Simulation summary

## monoclinic SrRuH<sub>8</sub> (P2<sub>1</sub>/m)
r²SCAN+rVV10 results
scattering efficiency S of the strongest band at Raman shifts from 1500 to 3000 cm⁻¹: 2054.1 10⁻⁹ per cm and steradian